Computed values

Formula & Space group & Method & Mean interatomic distance between molybdenum and its 14 nearest neighbouring atoms [Å] \\
\hline
Nb$_2$Mo$_4$IrPt & #6 & r²SCAN & 2.927 \\